Simulation summary

The (100) surface of Ca3Sc4O8 (space group P4332) was studied in r2SCAN meta-GGA, where its E_surf equals 0.85 J/m².
Within r2SCAN meta-GGA, the (11-2) surface of TaBeB (space group C2/m) is found to have an E_surf of 3.66 J/m².
Within r2SCAN+U, the (010) surface of NiNb2O6 (space group P21/c) is found to have an E_surf of 1.12 J/m².
a SiO2(001) slab (space group P212121) was studied in r2SCAN meta-GGA, where its E_surf equals 2.10 J/m². In experiments on SiO2 (amorphous), the mean surface energy is 0.259 J/m² (296 K, surface in air, HF solution calorimetry).
Within r2SCAN+rVV10, a SnIn2ZnN4(110) slab (space group Pmn21) is found to have an E_surf of 1.57 J/m².
Within r2SCAN meta-GGA, an Al4Cu4Ba(001) slab (space group I4/mmm) is found to have an E_surf of 1.02 J/m².
a Hg3SeS2(021) slab (space group Pnma) was studied in r2SCAN+rVV10 (remark: perhaps lowered by a distortion), where its E_surf equals 0.28 J/m².
The (01-12) surface of BaHf(BO3)2 (space group R-3) was studied in r2SCAN meta-GGA, where its E_surf equals 0.81 J/m².
Within r2SCAN+rVV10, a Sr4Sb2Se(100) slab (space group I-42d) (remark: may be polar) is found to have an E_surf of 0.88 J/m².
a tetragonal WSi2(001) slab (space group I4/mmm) was studied in r2SCAN+rVV10, where its E_surf equals 2.97 J/m².
a Zr2BiO2(001) slab (space group I4/mmm) was studied in r2SCAN meta-GGA, where its E_surf equals 0.89 J/m².
Within r2SCAN+rVV10, the (001) surface of AlTiTe (space group P4/nmm) is found to have an E_surf of 0.47 J/m².
Within r2SCAN+rVV10, a BiO2(110) slab (space group C2/c) (remark: may be polar) is found to have an E_surf of 1.27 J/m².
a wurtzite BeS(10-10) slab was studied in r2SCAN meta-GGA, where its E_surf equals 0.64 J/m².
The (023) surface of Ba2MgAsP (space group Cmc21) was studied in r2SCAN+rVV10 (remark: may be polar), where its E_surf equals 0.75 J/m².
a Zn3Ag(001) slab (space group P-4m2) was studied in r2SCAN meta-GGA, where its E_surf equals 0.98 J/m².
a SnZrTe3(110) slab (space group Fddd) was studied in r2SCAN meta-GGA, where its E_surf equals 0.20 J/m².
Within r2SCAN+rVV10, the (001) surface of YTe3 (space group P21/m) is found to have an E_surf of 0.17 J/m².
The (001) surface of TiSiTe (space group P4/nmm) was studied in r2SCAN+rVV10, where its E_surf equals 0.24 J/m².
Within r2SCAN meta-GGA, a L12 Ni3Ge(221) slab is found to have an E_surf of 2.04 J/m².
a Sb2SiO5(100) slab (space group Cmc21) was studied in r2SCAN meta-GGA, where its E_surf equals 0.36 J/m².
a chalcopyrite BeSiAs2(100) slab was studied in r2SCAN meta-GGA, where its E_surf equals 1.11 J/m².
an Au2Li4Te3(01-14) slab (space group P-3m1) was studied in r2SCAN+D4 (remark: perhaps lowered by a distortion), where its E_surf equals 0.28 J/m².
Within r2SCAN meta-GGA, a MnCrV2Si(10-11) slab (space group R3m) (remark: may be polar) is found to have an E_surf of 2.69 J/m².
a Ga2CN(201) slab (space group P-4m2) was studied in r2SCAN meta-GGA, where its E_surf equals 0.69 J/m².
The (11-20) surface of La3Y9Sc7Ga12SbO48 (space group R3) was studied in r2SCAN meta-GGA, where its E_surf equals 1.35 J/m².
Within r2SCAN+rVV10, an AlMg2AgSe4(001) slab (space group I-42m) is found to have an E_surf of 0.75 J/m².
Within r2SCAN meta-GGA, a NbYB4(10-14) slab (space group P6/mmm) is found to have an E_surf of 2.17 J/m².
a W4Ta3B2(151) slab (space group Cmmm) was studied in r2SCAN meta-GGA, where its E_surf equals 3.68 J/m².
Within r2SCAN meta-GGA, a Be13Pd2Li3(0001) slab (space group P-6m2) is found to have an E_surf of 1.92 J/m².
The (110) surface of CdSbAs (space group I212121) was studied in r2SCAN+rVV10 (remark: may be polar), where its E_surf equals 0.80 J/m².
a Zn6AgCu6(112) slab (space group I4/mmm) was studied in r2SCAN meta-GGA, where its E_surf equals 1.35 J/m².